With WC, we obtain for neutral antisite Mg on the Zn sublattice (Mg_Zn) (site 1 of 4) in MgCd2Zn4Te7 [R3m, #160] (42-atom host supercell) a calculated maximum bandgap in the neighbourhood of the Fermi energy of 0.779 eV and a calculated gap between the highest occupied and lowest unoccupied levels of 0.779 eV. With DD-RSH-CAM, we obtain for a Ti substitutional on Zr (Ti_Zr) in Hf2ZrS4Se2 [P1, #1] (1 out of 4) a calculated maximum bandgap in the neighbourhood of the Fermi energy of 1.556 eV and a calculated gap between the highest occupied and lowest unoccupied levels of 1.556 eV. Calculations on PtPdNi2 [R3m, #160] with hybrid DFT (HSE06) (remark: doubtful: it includes the strain energy of another functional's geometry) yield a formation energy per atom of -0.25 eV atom⁻¹. With DFT (r2SCAN), we obtain for Ru4Rh3Co5 [P3m1, #156] a length of lattice vector a of 2.649 Å and a c lattice constant of 24.92 Å.